Simulation summary

Task: estimate the LDA result for the (010) surface of PtNiGeSi (Pmc21) (17.7 Å film) (remark: doubtful: it includes the strain energy of another functional's geometry).
Answer: surface energy per unit area 2.2 J m⁻²

Q: What does PBEsol give for rhombohedral CdHgSSe (11-20) (R3m) (d$_{slab}$ = 6.4 Å)?
A: The surface energy per unit area is 0.3 J m⁻².

Q: What does PBEsol give for the (10-10) surface of Ti3CN2 (P-3m1) (5.2 Å film)?
A: The surface energy per unit area is 3.4 J m⁻².

Task: estimate the PET-OMAD-S (machine-learned potential) result for hexagonal BeTiB (11-20) (P-6m2) (d$_{slab}$ = 8.2 Å).
Answer: surface energy per unit area 3.5 J m⁻²